DFT results

* orthorhombic calcium hafnate: HSE06 average volume per atom 12.7 Å^3/atom
* CdAl12Sn5O24 in Pm: r2SCANh average volume per atom 14.3 Å^3/atom
* Ni<sub>8</sub>PtBe<sub>3</sub>Si<sub>4</sub> in Pm-3m, no. 221: r2SCAN average volume per atom 10.4 Å^3/atom
* Li<sub>15</sub>W<sub>4</sub>O<sub>20</sub> in P-1, no. 2: r2SCAN+U average volume per atom 9.2 Å^3/atom
* Bi<sub>15</sub>MoAs<sub>8</sub>S<sub>12</sub> in P3m1, no. 156: r2SCAN+rVV10 average volume per atom 25.8 Å^3/atom
* TmHfN<sub>2</sub> in P6<sub>3</sub>/mmc, no. 194: r2SCAN average volume per atom 12.5 Å^3/atom
* Rb<sub>2</sub>BaSc<sub>9</sub>Hf<sub>6</sub>N<sub>18</sub> in P-31m, no. 162: r2SCAN average volume per atom 12.8 Å^3/atom
* YCo<sub>2</sub>P<sub>2</sub> in I4/mmm, no. 139: r2SCAN average volume per atom 13.8 Å^3/atom
* K<sub>12</sub>Mg<sub>11</sub>AlTe<sub>12</sub>SCl<sub>11</sub> in P1, no. 1: r2SCAN+rVV10 average volume per atom 29.9 Å^3/atom
* V<sub>2</sub>W<sub>2</sub>O<sub>11</sub> in P-1, no. 2, NSP calculation: r2SCAN+U+rVV10 average volume per atom 12.8 Å^3/atom
* CuZr16CN14 in P3m1, no spin: r2SCAN average volume per atom 12.5 Å^3/atom
* DyTiO<sub>3</sub>Cl in C2/m, no. 12: r2SCAN+rVV10 average volume per atom 14.7 Å^3/atom
* Ca<sub>2</sub>Mn<sub>2</sub>N<sub>3</sub> in C2/m, no. 12: r2SCAN average volume per atom 13.3 Å^3/atom
* Hf<sub>24</sub>In<sub>7</sub>Ga<sub>8</sub>B<sub>24</sub> in P-62m, no. 189: r2SCAN average volume per atom 14.6 Å^3/atom
* BiTa<sub>6</sub>O<sub>10</sub>(AsO<sub>4</sub>)<sub>5</sub> in P-4, no. 81: r2SCAN+rVV10 average volume per atom 12.3 Å^3/atom
* NaCo2O4 in P21/m, No. 11: r2SCAN+U+rVV10 average volume per atom 10.6 Å^3/atom